CaNb(PO4)2 (space group C2/m, no. 12) by r2SCAN => V_zz(Ca) -3.77 ×10²¹ V/m², asymmetry parameter of the electric field gradient at Ca 0.88, Ca quadrupolar coupling magnitude 3.72 MHz, highest ν_NQR(Ca) 0.730 MHz, V_zz(Nb) -10.1 ×10²¹ V/m², asymmetry parameter of the electric field gradient at Nb 0.41